InGaZnO4 in the amorphous phase, O atom (bonded to 1 In, 2 Ga and 1 Zn; to 1 In, 1 Ga and 1 Zn without the defect; 3.83 Å from the defect) at interstitial H (charge -1; as a hydroxyl; nearest metals Ga at 2.4 Å, Zn at 2.7 Å, In at 2.7 Å, Ga at 2.9 Å and Ga at 3.0 Å) by DFT-r2SCAN (remark: such values missed their lab check; a learned potential made the glass; metals trap two of the electrons, and in HSE06 such forms are almost never as stable as charge +1; includes a lasting rearrangement of the glass; the sign means little, as η is near 1) → ¹⁷O quadrupole coupling constant (C_Q) 1.64 MHz, EFG tensor asymmetry 0.92
CH3C(O)CCHC(CCH)CH(CH)CH2* + O* -> CH3C(O)CCHC(CCH)CH(C)CH2* + OH* on Ru (10-15) by rev-vdW-DF2 (remark: this method missed its lab check) → ΔE‡ from the separately adsorbed reactants 1.48 eV
cubic TaC [No. 225], randomly distributed C vacancies, concentration 6% on the carbon sublattice, 2.9 per 100 sites overall, frozen ions, orientationally averaged by PBEsol + Kubo-Greenwood (remark: not checked against measurements) → electrical resistivity in the T → 0 limit 43.0 micro-ohm cm, specific residual resistivity of the defects ρ_0/c 15 μΩ cm per % of sites
α-cristobalite SiO2(101) with surface densities of 2.4 × 10^14 cm⁻² OSiMe3 and 2.4 × 10^14 cm⁻² OH, etch step (*O)Si(CH3)3 + HF(g) → (*O)SiF(CH3)2 + CH4(g) (HF replacing CH3), in-plane supercell area: 1.63 nm2 by transition-state theory on r²SCAN+rVV10 (remark: this method missed its lab check on barriers) → log10 r (r in s⁻¹ per free site) from the gas phase at 1 Torr, 25 °C -17.3, log10 r (r in s⁻¹ per free site) from the gas phase at 1 Torr, 250 °C -8.9, log10 r (r in s⁻¹ per free site) from the gas phase at 1 Torr, 600 °C -4.3, lg(k/s⁻¹) at 25 °C, reactant already adsorbed -14.0, lg(k/s⁻¹) at 250 °C, reactant already adsorbed -2.9, lg(k/s⁻¹) at 600 °C, reactant already adsorbed 3.0
ferroelectric orthorhombic HfO2, Ti–N complex (Ti_Hf–N_O), lowest formation energy configuration for each q by DFT-HSE06 (remark: not checked against measurements) → defect level E(+3/+1) − E_v, hydrostatic strain with ΔV/V₀ = -1.5% 1.945 eV, defect level E(+3/+1) − E_v, hydrostatic strain with ΔV/V₀ = +1.5% 1.996 eV, (+3/+1) charge transition level above the VBM at -2% biaxial strain in the (001) plane 1.873 eV, (+3/+1) charge transition level above the VBM at +2% biaxial strain in the (001) plane 2.048 eV, thermodynamic transition level ε(+3/+1) relative to the valence band maximum, uniaxial stress along [100] giving -1% strain 1.934 eV, thermodynamic transition level ε(+3/+1) relative to the valence band maximum, uniaxial stress along [100] giving +1% strain 2.002 eV
bcc Mo Σ23 asymmetric GB (40.5°, (5 -14 3)/(-5 -13 6)) with an interstitial C atom, rank 78 among 82 sites, lowest MLIP energy first, solute density 0.66 nm⁻² by RPBE (remark: not checked against measurements) → solute segregation energy with respect to the most stable solute site in bulk Mo (negative for attraction) -0.13 eV
cubic CaPd3O4 [No. 223], structure optimized with r2SCAN by r²SCAN with spin–orbit coupling + Boltzmann transport with a constant relaxation time (remark: the same calculation in r2SCAN missed its lab check on Hall coefficients for a constant mean free path; it has a gap, or nearly one, in some functional, so may be no metal) → low-field Hall coefficient R_0 at T = 295 K -5.34 ×10⁻¹⁰ m³/C
H-saturated Si(100)-2×1 (two H per dimer, one on each Si), band of the rock of CH3 bonded to C (mixed with the N-C stretch of CH3 bonded to N; the lower in wavenumber of 2 such; one mode per cell) at the reacting site after the step Si-H* + Hf(NEtMe)4 → Si-NEtMe* + HfH(NEtMe)3, slab model with a cell area of 1.2 nm² by r²SCAN+rVV10 (remark: the product may have lower forms) → harmonic frequency ω 1017 cm^-1